Computed values

## amorphous WO3 with 4.1 OH per nm² (a model of tungsten's native oxide), reaction [C4H9O3P]H* + MoO2Cl2 → [C4H9O3P]MoO2Cl* + HCl at a full inhibitor layer of butylphosphonic acid (bound by BuPO3H2 + OH* → PC4H10O3* + H2O; 1.4 per nm²), 1.46 nm² cell, gas at 10 Pa
transition-state theory on r2SCAN+rVV10 results
remark: not checked against measurements; one patch of a glass that a learned potential made; with estimated vibrations
log10 of the prefactor of the reaction from the adsorbed state in s⁻¹ (400 °C): 13.3
log10 of the rate constant of the reaction from the adsorbed state in s⁻¹ (400 °C): 9.3

## pristine Ru(0001), reaction [C7H5O2]* + Ru(tmm)(CO)3 → [C7H5O2]Ru(tmm)(CO)2* + CO (Ru(tmm)(CO)3 = tricarbonyl(trimethylenemethane)ruthenium) at a full inhibitor layer of benzoic acid (bound by PhCOOH → C7H5O2* + ½ H2; 1.9 per nm²), surface cell area 1.57 nm², p = 10 Pa
transition-state theory on r2SCAN+rVV10 results
remark: not checked against measurements; an unconfirmed saddle; with estimated vibrations
log10 of the prefactor of the reaction from the adsorbed state in s⁻¹ (250 °C): 12.5
log10 of the rate constant of the reaction from the adsorbed state in s⁻¹ (250 °C): -4.7

## TiN (100), bare, reaction [C2H6N]* + RuCpEt(CO)2 → [C2H6N]Ru(C5H5)Et(CO)* + CO (RuCpEt(CO)2 = dicarbonyl(cyclopentadienyl)(ethyl)ruthenium) at a full inhibitor layer of bis(dimethylamino)dimethylsilane (bound by SiMe2(NMe2)2 → SiC4H12N* + C2H6N*; 1.1 per nm²), less one molecule per cell,, surface cell area 1.78 nm², p = 10 Pa
transition-state theory on r2SCAN+rVV10 results
remark: not checked against measurements; an unconfirmed saddle; with estimated vibrations
log10 of the prefactor of the reaction from the adsorbed state in s⁻¹ (250 °C): 13.1
log10 of the rate constant of the reaction from the adsorbed state in s⁻¹ (250 °C): -10.6

## pristine Cu(111), reaction SiH3(NSi2H6) → SiH3* + NSi2H6* at a full inhibitor layer of butanethiol (bound by BuSH → C4H9S* + ½ H2; 6.1 per nm²), surface cell area 1.48 nm², p = 10 Pa
transition-state theory on r2SCAN+rVV10 results
remark: not checked against measurements; an inhibitor lifts off the surface, over an unknown barrier; from a constrained structure, not a true saddle; includes a rearrangement of the surface; the inhibitors move aside, over an unknown barrier; with estimated vibrations
log10 of the prefactor of the reaction from the adsorbed state in s⁻¹ (250 °C): 10.0
log10 of the rate constant of the reaction from the adsorbed state in s⁻¹ (250 °C): -24.3

## amorphous SiO2 with 4.1 OH/nm² after O-H* + Ru(cymene)(chd) → O-Ru(cymene)(chd·H)*, reaction Ru(cymene)(chd·H)* + H2 → RuH(cymene)* + chd·H2, surface cell area 1.45 nm², p = 10 Pa
transition-state theory on r2SCAN+rVV10 results
remark: not checked against measurements; a higher saddle may lie on the way; a lower path may exist; a structure isn't fully relaxed; one patch of a glass that a learned potential made; the precursor's own reaction is doubtful; the slab has a lower form; with estimated vibrations
log10 of the prefactor of the reaction from the adsorbed state in s⁻¹ (250 °C): 9.8
log10 of the rate constant of the reaction from the adsorbed state in s⁻¹ (250 °C): -2.9

## pristine W(110), reaction HfCl4 → HfCl3* + Cl* at a full inhibitor layer of (dimethylamino)dimethyl(3,3,3-trifluoropropyl)silane (bound by SiMe2(C2H4CF3)(NMe2) → SiC6H13NF3* + CH3*; 1.3 per nm²), less one molecule per cell,, surface cell area 1.48 nm², p = 10 Pa
transition-state theory on r2SCAN+rVV10 results
remark: not checked against measurements; with estimated vibrations
log10 of the prefactor of the reaction from the adsorbed state in s⁻¹ (250 °C): 13.1
log10 of the rate constant of the reaction from the adsorbed state in s⁻¹ (250 °C): 10.5

## amorphous HfO2 with 6.7 OH per nm², reaction [C5H7O2]* + Hf(NO3)4 → NO3* + [C5H7O2]Hf(NO3)3* at a full inhibitor layer of acetylacetone (enol) (bound by Hacac + OH* → C5H7O2* + H2O; 3.3 per nm²), 1.19 nm² cell, gas at 10 Pa
transition-state theory on r2SCAN+rVV10 results
remark: not checked against measurements; from a constrained structure, not a true saddle; one patch of a glass that a learned potential made; the constraint may raise the top; with estimated vibrations
log10 of the prefactor of the reaction from the adsorbed state in s⁻¹ (250 °C): 10.3

## amorphous-like RuO2 layer on Ru(0001) with 3.8 surface OH per nm² (modelling Ru's native oxide), reaction [C6H6N]* + Ru(tmm)(CO)3 → [C6H6N]Ru(tmm)(CO)2* + CO (Ru(tmm)(CO)3 = tricarbonyl(trimethylenemethane)ruthenium) at a full inhibitor layer of aniline (bound by aniline + OH* → C6H6N* + H2O; 3.8 per nm²), surface cell area 1.57 nm², p = 10 Pa
transition-state theory on r2SCAN+rVV10 results
remark: not checked against measurements; from a constrained structure, not a true saddle; one patch of a glass that a learned potential made; with estimated vibrations
log10 of the prefactor of the reaction from the adsorbed state in s⁻¹ (250 °C): 12.8

## Si(100)-(2×1) with one Si–NH2 and one Si–H per dimer and all Si–NH2 sites along the same edge of the row, reaction [C4H9S]* + MoCl5 → Cl* + [C4H9S]MoCl4 at a full inhibitor layer of butanethiol (bound by BuSH + NH2* → C4H9S* + NH3; 3.4 per nm²), surface cell area 1.18 nm², p = 10 Pa
transition-state theory on r2SCAN+rVV10 results
remark: not checked against measurements; with estimated vibrations
log10 of the prefactor of the reaction from the adsorbed state in s⁻¹ (400 °C): 10.6
log10 of the rate constant of the reaction from the adsorbed state in s⁻¹ (400 °C): 2.2

## Ge(100) (2×1) reconstructed surface with every dimer atom capped by one H, reaction Ge-H* + HfCl4 → Ge-HfCl3* + HCl, surface cell area 1.28 nm², p = 10 Pa
transition-state theory on r2SCAN+rVV10 results
remark: this method missed its lab check on sticking probabilities; with estimated vibrations
log10 of the prefactor of the reaction from the adsorbed state in s⁻¹ (250 °C): 13.0
log10 of the rate constant of the reaction from the adsorbed state in s⁻¹ (250 °C): -0.9

## pristine Co(0001), reaction C6H9* + H2 → hexyne + H* at a full inhibitor layer of 3-hexyne (bound by hexyne → C6H9* + ½ H2; 3.4 per nm²), surface cell area 1.47 nm², p = 10 Pa
transition-state theory on r2SCAN+rVV10 results
remark: this method missed its lab check on layers' densities and losses; a higher saddle may lie on the way; a lower path may exist
log10 of the prefactor of the reaction from the adsorbed state in s⁻¹ (250 °C): 9.0
log10 of the rate constant of the reaction from the adsorbed state in s⁻¹ (250 °C): 11.5
log10 of the reverse rate constant in s⁻¹ (250 °C): 7.6
log10 of the reaction probability per collision (250 °C): -5.6

## amorphous Ta2O5 with an OH density of 4.7 nm⁻², functionalized through Mo(cht)(CO)3 → Mo(cht)(CO)2* + CO, cht = cycloheptatriene, reaction Mo(cht)(CO)2* + H2 → Mo(cht)(CO)(H2)* + CO, surface cell area 1.27 nm², p = 10 Pa
transition-state theory on r2SCAN+rVV10 results
remark: not checked against measurements; one patch of a glass that a learned potential made; the ligand could probably leave far faster unaided; the slab has a lower form; with estimated vibrations
log10 of the prefactor of the reaction from the adsorbed state in s⁻¹ (250 °C): 15.4
log10 of the rate constant of the reaction from the adsorbed state in s⁻¹ (250 °C): -3.0